We ran hybrid DFT (HSE06) on an O vacancy in the interfacial region between Al2O3 and the As-terminated GaAs(001) substrate (4.0 Å into amorphous Al2O3 from interface 1, the upper As-terminated GaAs(001) face against Al2O3, site bonded to 3 Al) (remark: one site in one model; shallow levels aren't counted; a lower structure may be missing) and found that its stable charge state q at EF = EV (GaAs) is 2 e and its stable charge state at the CBM of GaAs is 0.00 e.
We ran HISS on a •As≡Ga3 dangling bond with an added Cl, near the interface of HfO2 on GaAs(110) (depth 1.1 Å in GaAs, interface 2 = lower (110) GaAs face meeting HfO2) (remark: one site in one model; shallow levels aren't counted; a lower structure may be missing; the passivant doesn't stay bonded at the defect; the defect moves or rebonds away from this site; its depth differs with its charge) and found that its stable charge state q at EF = EV (GaAs) is -1 e and its stable charge state at the CBM of GaAs is -2 e.